monoclinic O₂Zr in P2₁/c, Ta incorporated on the Zr sublattice (Ta_Zr), lowest-energy structure taken separately for each charge; r2SCAN (remark: not checked against measurements); charge-state +1 relaxation volume, Fermi level pinned to the valence band edge: -5.0 Å³; Ω_rel for q = +1 with EF at the conduction-band minimum: -4.8 Å³; biaxial strain coefficient of the formation energy ((001) plane, tensile strain positive) in charge state +1, Fermi energy at the valence-band maximum: 105 meV/%; linear coefficient of E_f(ε) for uniaxial stress in the [100] direction, ε > 0 in tension, charge state +1, εF at the VBM: 60 meV/%
zinc-blende InP in F-43m, P on In's site, in its lowest form at each charge; HSE06; charge-state +1 relaxation volume, Fermi level pinned to the valence band edge: -10.1 Å³; Ω_rel for q = +1 with EF at the conduction-band minimum: 4.1 Å³; biaxial strain coefficient of the formation energy ((001) plane, tensile strain positive) in charge state +1, Fermi energy at the valence-band maximum: 40 meV/%; rate of change of the formation energy with uniaxial-stress tensile strain along [110], q = +1, Fermi energy at the valence band edge, lowest value over orientations: -7 meV/%; maximum strain derivative of the defect formation energy over orientations, uniaxial tension along [110], charge state +1, Fermi level at the VBM: 47 meV/%
L12 Al₃Sc, Nb incorporated on the Al sublattice (Nb_Al); r2SCAN (remark: not checked against measurements); trace of the relaxation volume tensor: 7.5 Å³; biaxial strain coefficient of the defect formation energy ((001) plane, tensile positive), lowest value over all orientations: -96 meV/%; biaxial strain coefficient of the defect formation energy ((001) plane, tensile positive), highest value over all orientations: -18 meV/%; dE_f/dε for uniaxial stress ∥ [100] (ε > 0 in tension, min. over orientations): -73 meV/%; dE_f/dε for uniaxial stress ∥ [100] (ε > 0 in tension, max. over orientations): -7 meV/%
m-HfO₂, Pd incorporated on the Hf sublattice (Pd_Hf), lowest-energy structure taken separately for each charge; DD-r2SCAN (remark: not checked against measurements); charge-state -2 relaxation volume, Fermi level pinned to the valence band edge: 5.9 Å³; Ω_rel for q = -2 with EF at the conduction-band minimum: 3.4 Å³; biaxial strain coefficient of the formation energy ((001) plane, tensile strain positive) in charge state -2, Fermi energy at the valence-band maximum: -192 meV/%; linear coefficient of E_f(ε) for uniaxial stress in the [100] direction, ε > 0 in tension, charge state -2, εF at the VBM: -85 meV/%
diamond cubic Si in Fd-3m, O on Si's site, in its lowest form at each charge; HSE06; charge-state +1 relaxation volume, Fermi level pinned to the valence band edge: -4.6 Å³; Ω_rel for q = +1 with EF at the conduction-band minimum: -7.4 Å³; (dE_f/dε_∥)_min over orientations, (001) biaxial strain, tension positive, q = +1, EF = E_VBM: -18 meV/%; (dE_f/dε_∥)_max over orientations, (001) biaxial strain, tension positive, q = +1, EF = E_VBM: 141 meV/%; rate of change of the formation energy with uniaxial-stress tensile strain along [110], q = +1, Fermi energy at the valence band edge, lowest value over orientations: -14 meV/%; maximum strain derivative of the defect formation energy over orientations, uniaxial tension along [110], charge state +1, Fermi level at the VBM: 127 meV/%
hexagonal La2O3 in P-3m1, interstitial N, in the lowest form on its migration path; PBEsol (remark: not checked against measurements); charge-state -3 relaxation volume, Fermi level pinned to the valence band edge: 15.2 Å³; Ω_rel for q = -3 with EF at the conduction-band minimum: 14.2 Å³
C in Fd-3m, Cl on C's site, in its lowest form at each charge; HSE06; charge-state -1 relaxation volume, Fermi level pinned to the valence band edge: 12.1 Å³; Ω_rel for q = -1 with EF at the conduction-band minimum: 11.3 Å³; (dE_f/dε_∥)_min over orientations, (001) biaxial strain, tension positive, q = -1, EF = E_VBM: -781 meV/%; (dE_f/dε_∥)_max over orientations, (001) biaxial strain, tension positive, q = -1, EF = E_VBM: -549 meV/%; rate of change of the formation energy with uniaxial-stress tensile strain along [110], q = -1, Fermi energy at the valence band edge, lowest value over orientations: -595 meV/%; maximum strain derivative of the defect formation energy over orientations, uniaxial tension along [110], charge state -1, Fermi level at the VBM: -178 meV/%
MoSi2 in I4/mmm, Pt on Si's site; r2SCAN; ΔV_rel, 225-site supercell: 7.0 Å³; nearest defect atom–Si distance: 2.48 Å; distance of the Pt defect atom from the centre of its site: 0.12 Å; Bader net charge of the platinum atom forming the defect: -1.37 e
tetragonal GeO₂, oxygen divacancy (Vac_O–Vac_O), lowest-energy structure taken separately for each charge; HSE06 (remark: not checked against measurements); V_rel (q = 0): 2.6 Å³; formation energy sensitivity to equibiaxial tensile strain in the (001) plane for the defect with charge 0, ∂E_form/∂ε: -121 meV/%; dE_f/dε (uniaxial stress ∥ [100], tensile ε > 0, q = 0): -33 meV/%
Si₂Zr in Cmcm, F incorporated on the Zr sublattice (F_Zr); r2SCAN (remark: a host atom left its site as it relaxed); ΔV_rel, 216-site supercell: -1.6 Å³; nearest defect atom–Si distance: 1.66 Å; distance of the F defect atom from the centre of its site: 0.11 Å; Bader net charge of the fluorine atom forming the defect: -0.97 e
anatase TiO2 in I41/amd, interstitial Cu, in the lowest form on its migration path; PBEsol (remark: not checked against measurements); charge-state +2 relaxation volume, Fermi level pinned to the valence band edge: 7.7 Å³; Ω_rel for q = +2 with EF at the conduction-band minimum: 5.3 Å³
ordered Hf₀.₅Zr₀.₅O₂ in Pc, Co incorporated on the Hf sublattice (Co_Hf), ordered alloy, lowest-energy configuration for each charge state; r2SCAN (remark: not checked against measurements); charge-state -3 relaxation volume, Fermi level pinned to the valence band edge: 5.7 Å³; Ω_rel for q = -3 with EF at the conduction-band minimum: -0.6 Å³